Simulation summary

According to r2SCAN with semicore states, an O atom (bonded to 2 In, 1 Ga and 1 Zn at 1.83 to 2.23 Å) in a-InGaZnO4 cooled at a rate of 270 × 10¹² K/s (defect-free, melt-quenched sample 6) (remark: such values missed their lab check; a learned potential made the glass; the sign means little, as η is near 1) has a C_Q(¹⁷O) of 3.00 MHz.
According to optB88-vdW//rev-vdW-DF2, the reaction CH2CH* → C2H2* + H* on Si-terminated Mo3Si(110) (remark: not checked against measurements) has a reaction energy at infinite separation of the adsorbed species of 0.43 eV.
At the r2SCAN-D4/SMD//B3LYP-D4 level, the aqueous cleavage of the Si-N bond of Si(OH)2-NH in the ring Si(OH)2NH(SiH2NH)2 (a cluster model of silicon nitride) by F⁻ (3 further explicit waters, etchant at 1 mol/L, associative path) (remark: this method missed its lab check; the change with temperature is unreliable; ωB97M-V's Si-N barriers are far below those from measured etch rates) shows a decadic logarithm of the Eyring–Polanyi rate per bond in s⁻¹ at 80 °C with etchant at 1 mol dm⁻³ of 3.2.
According to rev-vdW-DF2, adsorbed CH3CCHCCH2 on Al/Ni-terminated NiAl(110) has a d_min(C–Ni), adsorbate C to surface Ni of 2.07 angstrom, a d_min(C–Al), adsorbate C to surface Al of 1.97 angstrom and a max. C-C bond length (adsorbate) of 1.52 angstrom.
At the PBEsol on HSE06 geometries level, a pair made of an arsenic substitutional and a zinc substitutional (As(Si)–Zn(Si)) in diamond cubic Si (Fd-3m, cubic) (charge +1, spin 1, about C3v symmetry, nucleus: Si with 4 Si at 2.36 to 2.37 Å, 5.94 Å from the atom with the most spin, mean of 6 alike) (remark: the ground state is unsure; probably depends on the cell's size) shows a Voronoi atomic spin population ρ of 0.027 electrons.
According to DFT (r2SCAN), nickel replacing aluminum at the fault corresponding to the peak of the [001](110) GSFE curve of RuAl (Pm-3m, cubic) (remark: this method probably overstates the magnetism) has a μ(Ni) at the nearest site to the fault plane of 0.91 μB and a magnetic moment of the nickel atom at a site remote from the fault plane of 0.02 μB.
At the DFT (PBEsol) level, (Be, Ti)-codoped w-GaN with Be on 4.17% and Ti on 4.17% of cation sites (zero external stress, random alloy modelled by one Ga44Be2Ti2N48 SQS, no domain walls) (remark: not checked against measurements) shows a piezoelectric coefficient e33 of 0.74 C/m2, a piezoelectric coefficient e31 of -0.38 C/m2, a piezoelectric coefficient e15 of -0.25 C/m2 and a clamped-film piezoelectric coefficient e31,f of -0.58 C/m2.
At the hybrid DFT (HSE06) level, Mg on Hf's site next to N on O's site in monoclinic HfO2 (P21/c) (in its lowest form at each charge) (remark: the supercell may bias an open shell's anisotropy; not checked against measurements) shows a minimum principal component of the elastic dipole tensor for q = 0 (positive = expansive) of -3.9 eV, a median of the three elastic dipole tensor eigenvalues for the defect with charge 0 (positive when the crystal tends to expand) of -0.3 eV and a largest principal value of the elastic dipole tensor in charge state 0 (positive for lattice expansion) of 5.8 eV.
At the PBEsol ΔSCF on r2SCAN+rVV10 geometries level, a surface O atom (bonded to Si, and to Hf of the adsorbate; 0.4 Å below the adsorbate-free surface's top heavy atom) beside the adsorbed product of the step Hf-O-H* + HfCl4 → Hf-O-HfCl3* + HCl (earlier: HfCl4 binds at O-H and loses Cl as HCl, then H2O replaces the grafted group's Cl with OH, releasing HCl (three times)) on α-cristobalite SiO2(101) with 4.9 single silanols per nm² (coverage 0.61 per nm²) (remark: its lab check passed, but had no case like this; the product may have lower forms) shows an O 1s BE (vs. E_vac of the adsorbate-free surface, one-point calibration to experiment) of 537.37 eV and an O 1s core-level shift with respect to the substrate line of -0.57 eV.
At the r2SCAN+rVV10//rev-vdW-DF2 level, HCN on the Si-precovered (16.9 atoms nm⁻²), Si-terminated tetragonal MoSi2(112) surface (A = 1.24 nm²) (remark: the same calculation in rev-vdW-DF2 missed its lab check on clean surfaces; the surface itself rearranges; the layer rearranges into a lower form than its reference; the layer has a lower arrangement that the search missed) shows an adsorption energy E_ads (negative = bound) of -2.03 eV and a change in adsorbate binding energy from the clean surface (positive = weakened, negative = strengthened) of -0.22 eV.
At the r2SCAN+rVV10 level, germanium-doped Hf0.5Zr0.5O2 in the polar Pca2_1 phase, Ge on 6.25% of cation sites (Hf15Zr15Ge2O64 SQS (one configuration), (001) film strained biaxially by 0%, collective polarization reversal with role reversal of polar and spacer layers) shows a cell volume per cation at the saddle point of 33.45 Å3 and a computed band-gap energy (at the transition state) of 4.67 eV.
At the hybrid DFT (HSE06) level, phosphorus on the silicon site (P(Si)) in sinoite (Si2N2O) (charge -2, spin 1/2, about C1 symmetry, nucleus: N with 2 Si at 1.72 Å and 1 P at 1.76 Å, 1.76 Å from the atom with the most spin) (remark: this charge is never the stable one) shows an a_iso(¹⁴N) of 1.28 MHz, a dipolar hyperfine coupling T of ¹⁴N (A∥ = A_iso + 2T) of 2.67 MHz, a ¹⁴N NQCC of -2.73 MHz, an electric field gradient asymmetry parameter of 0.47, a Voronoi atomic spin population ρ of 0.060 electrons and a local s-channel spin population (PAW-sphere projection) of 0.001 electrons.
At the harmonic transition-state theory on RPBE//rev-vdW-DF2 level, the reaction MoCp2* + H* → Mo(Cp)* + CpH* on Mo(110) (remark: the saddle is only one stage's, and another may be higher; DFT didn't follow the whole path) shows a log10 of the forward rate constant in site⁻¹ s⁻¹ at 200 °C and unit coverages of -4.0, a log10 of the forward rate constant in site⁻¹ s⁻¹ at 300 °C and unit coverages of -1.0, a log10 of the forward rate constant in site⁻¹ s⁻¹ at 400 °C and unit coverages of 1.0 and a log10 of the reverse reaction rate per site in s⁻¹ at unit coverages and 300 °C of 6.9.
According to DD-PBE0 on HSE06 geometries, arsenic on the silicon site (As(Si)) in β-Si3N4 (charge -2, spin 1/2, about C1 symmetry, nucleus: N with 2 Si at 1.71 Å and 1 As at 1.91 Å, 1.91 Å from the atom with the most spin) (remark: this charge is never the stable one) has an a_iso(¹⁴N) of 0.99 MHz, a dipolar hyperfine coupling T of ¹⁴N (A∥ = A_iso + 2T) of 2.45 MHz, a ¹⁴N NQCC of -3.02 MHz and a Voronoi atomic spin population ρ of 0.049 electrons.
According to LAK, BaCuSb (P63/mmc, hexagonal) (r2SCAN-relaxed structure) (remark: without dispersion, so weakly bound layers or chains may lie too far apart; its Fermi surface is small, so slight doping could change this greatly; it has a gap, or nearly one, in some functional, so may be no metal) has a ballistic-limit conductance per cross-sectional area, current crossing the (0001) plane of 0.0106 ×10¹⁵ S/m², a ballistic-limit conductance per cross-sectional area, current crossing the (10-10) plane of 0.0177 ×10¹⁵ S/m², a ballistic-limit conductance per cross-sectional area, current crossing the (11-20) plane of 0.0177 ×10¹⁵ S/m² and a ballistic-limit conductance per cross-sectional area, current crossing the (10-11) plane of 0.0170 ×10¹⁵ S/m².
According to r2SCAN on HSE06 geometries, iron on the hafnium site (Fe(Hf)) in ordered Hf0.5Zr0.5O2 (Pc, monoclinic) (polar orthorhombic phase, Hf and Zr in alternate (001) planes, charge +2, spin 2, about C1 symmetry, nucleus: Hf with 7 O at 2.10 to 2.23 Å, 3.7 Å from the atom with the most spin) (remark: a lower, rearranged state exists; the ground state is unsure) has a Voronoi atomic spin population ρ of -0.005 electrons.